* adsorbate-free W(110), Hf atom (in Br4Hf; bonded to 4 Br, and to 4 W of the surface) of reacted HfBr4 (split into Br2Hf (on W) and 2 × Br (on W)), adsorbate coverage of 0.88 per nm²: PBEsol ΔSCF on r²SCAN+rVV10 geometries (remark: not checked against measurements; other products may be lower; less sure for a transition metal in a compound) E<sub>B</sub>(Hf 4f7/2) + Φ(adsorbate-free surface) − E<sub>B</sub>(Hf 4f7/2 of Hf bonded to 4 Br in gas-phase HfBr<sub>4</sub>) -3.59 eV
* amorphous TiO2, reaction Ti-O + H2 → Ti-H + H-O of one molecule with one Ti-O bond, at one 1.83 Å bond picked for a low transition state, with the attacked Ti bonded to 6 O, and the leaving O to 2 Ti at an angle of 146° to the bond: transition-state theory on r²SCAN+rVV10 (remark: not checked against measurements; a learned potential made the glass; other bonds change too; may be several orders of magnitude too high; the search is unsure in glasses with a metal; reducing the cations instead may be far more favourable; the attacked bond doesn't fully break; a higher saddle may lie on the way; no tunnelling or back reaction) common logarithm of the rate constant in s⁻¹ at T = 25 °C, given a molecule neighboring the bond -1.6, log10 of the reaction rate per bond in s⁻¹ at 25 °C, in equilibrium with the gas at 1 bar -14.2
* gaseous Rh(dmae)⁻, quartet, anion of: (2-dimethylaminoethoxo)rhodium: ωB97X-D3(BJ) (remark: a ground state's spin is unsure) d(Rh–O) 2.098 Å, d(Rh–N) 2.360 Å, θ_N-Rh-O 80 deg
* amorphous SiO2 with 4.1 OH per nm², N atom (in a molecule with no bond to the surface; bonded to 2 C and Si; accepting an H bond from O) of intact adsorbed SiMe3(NMe2), coverage 0.69 per nm²: r²SCAN ΔSCF on r²SCAN+rVV10 geometries (remark: not checked against measurements; one small patch, and a learned potential made the glass; the surface is metastable, as it has a lower form) N 1s binding energy shift vs. N bound to 2 C and Si in gas-phase DMATMS 0.77 eV, ΔBE_initial(N 1s) vs. N bonded to 2 C and Si in SiMe3(NMe2)(g) 1.50 eV, final-state contribution to the N 1s core-level shift relative to N bonded to 2 C and Si in gas-phase SiMe3(NMe2) -0.73 eV
* tetragonal (P42/nmc) HfO2 with Y on 6.25% of the cation sites and compensating vacancies on 1.56% of the O sites, clamped to the polar phase's (111) plane at +2% biaxial strain, in its own lowest orientation, one quasi-random Hf30Y2O63 cell: r²SCAN+rVV10 (remark: the tetragonal cell is distorted, and is tetragonal only on average) density 10.057 g/cm3, effective frequency of the polar lattice vibrations 257 cm-1
* corundum (aluminum oxide), H<sub>i</sub>–N<sub>O</sub> center, charge -1, spin 1/2, about C1 symmetry, nucleus: O with 4 Al at 1.83 to 2.00 Å and 1 H at 2.02 Å, 2.02 Å from the atom with the most spin: hybrid DFT (HSE06) (remark: this charge is never the stable one) N<sub>p</sub>↑ − N<sub>p</sub>↓ in the atom's PAW sphere 0.045 electrons
* gas-phase reaction Al(N(CH3)2)2(Me-amd) → Al(CH3NC(CH2)NCH3)(N(CH3)2) + HN(CH3)2, Me-amd: N,N'-dimethylacetamidinate: rev-vdW-DF2//PBE0-D3(BJ) (remark: not checked against measurements) enthalpy of reaction at 298 K 214.6 kJ mol⁻¹
* MoCl<sub>4</sub> + SiH<sub>2</sub>Cl<sub>2</sub> → Mo(SiHCl<sub>2</sub>)Cl<sub>3</sub> + HCl (silylation, gas phase): PW6B95-D3(BJ)//ωB97X-D3(BJ) (ωB97X-V for some structures) (remark: not checked against measurements) ΔH‡ (298 K, triplet path, vs. separated reactants) 135.6 kJ mol⁻¹
* HfCp2Me2 adsorbed on bare Cu(111), adsorbed without dissociation, 1.14/nm²: r²SCAN+rVV10 substrate deformation energy E<sub>def</sub>,sub 0.03 eV, E<sub>def</sub>(adsorbate) 0.11 eV, interaction term of the adsorption energy, with adsorbate and surface in their deformed geometries -1.01 eV, nonlocal correlation contribution to the adsorption energy (dispersion) -0.63 eV
* Si(100)-(2×1), with one H on each dimer atom, GeCl4 adsorbed, 1.18 nm² cell, gas at 10 Pa: transition-state theory on ωB97M-V//r²SCAN+rVV10 (remark: not checked against measurements) log10 of the equilibrium fractional coverage by the intact molecule at 250 °C, ignoring reactions -8.5
* gas-phase reaction BH2(NEtMe) → BH(NEtMe) + H: a collision-limit estimate on CCSD(T)//PBE0-D3(BJ) (remark: not checked against measurements) log10(k∞,max/s⁻¹) at 200 °C -32.1, log10(k∞,max/s⁻¹) at 300 °C -23.5, log10(k∞,max/s⁻¹) at 400 °C -17.5
* vacant O site near the boundary between non-crystalline HfO<sub>2</sub> and non-crystalline In<sub>3</sub>GaZn<sub>2</sub>O<sub>8</sub>, 2.0 Å into the amorphous HfO2 from interface 1, total charge +1, reaction: H in the O vacancy → the vacancy + H on a nearby anion: HISS (remark: one path at one site in one model; not checked against measurements) E<sub>TS</sub> − E<sub>IS</sub> 2.17 eV
* superlattice of alternating rutile TiO<sub>2</sub> and GeO<sub>2</sub> layers in the (110) orientation, 1 and 3 cation planes in turn, stress-free, space group Pmm2: DFT (PBEsol) (remark: not checked against measurements) computed energy gap 1.49 eV
* zinc-blende GaAs (F-43m), Ti on Ga's site, net spin 1 μB at charge 0 and 2 μB at charge -1: DD-r²SCAN (remark: such values missed their lab check) structural relaxation energy of the q = 0 state from the atomic positions of the q = -1 state 0.08 eV, Huang–Rhys factor in charge state 0, starting from the geometry of charge state -1 4.0, effective phonon energy ħΩ in charge state 0, along the 0/-1 configuration coordinate 19 meV, structural relaxation energy of the q = -1 state from the atomic positions of the q = 0 state 0.08 eV, Huang–Rhys factor in charge state -1, starting from the geometry of charge state 0 3.9, effective phonon energy ħΩ in charge state -1, along the 0/-1 configuration coordinate 19 meV
* H<sub>2</sub> on Ni/Si-terminated NiSi(111) in the presence of preadsorbed hydrogen (5.2 × 10¹⁴ atoms/cm²), 1.16 nm² surface supercell: RPBE//rev-vdW-DF2 (remark: the same calculation in rev-vdW-DF2 missed its lab check on clean surfaces; the search may have missed a lower arrangement of the layer; it binds differently on the clean surface) ΔΔE_ads vs. clean surface (positive = weaker binding) 0.11 eV
* substitutional fluorine impurity (F_O) in amorphous In-Ga-Zn-O of composition In:Ga:Zn = 2:1:2, mean over sites, Fermi level at the conduction band minimum, against ½F<sub>2</sub> and ½O<sub>2</sub>: HISS (remark: a learned potential made the glass; not checked against measurements; some sites trap no further electrons) formation energy in charge state +1 -0.63 eV